DFT results

formula, case, method, remark, "core-level Ir 4f7/2 binding energy (from the Fermi level, calibrated to one measured line) [eV]", core-level Ir 4f7/2 binding-energy shift (relative to the substrate's own line) [eV]
"O-covered Ir(111) (0.25 ML, fcc sites, 2×2)", "surface Ir atom (bonded to 9 Ir, and to C and Cr of the adsorbate; 1.2 Å below the adsorbate-free surface's top heavy atom) beside reacted Cr(CO)6 (split into C4CrO4 (on Ir), CO2 (with O from the slab, with no bond to the surface) and CO (on Ir)), θ = 0.98 nm⁻²", PBEsol ΔSCF on r2SCAN+rVV10 geometries, "its lab check passed, but had no case like this; other products may be lower", 60.73, -0.07